{"formula": "N interstitial near the amorphous Al2O3/amorphous InGaZn4O7 interface", "case": "1.7 Å from interface 1 on the a-InGaZn4O7 side, q = +3: 1 Al + 2 O neighbours, q = -1: 1 O + 3 Zn neighbours", "xc": "HISS", "remark": "one site in one model; a metastable level in HSE06; the glass itself may hold the carrier; not converged with the cell's size; its depth differs with its charge; the same calculation in HSE06 missed its lab check", "defect level (+2/+1) above EV of a-InGaZn4O7 [eV]": 3.34}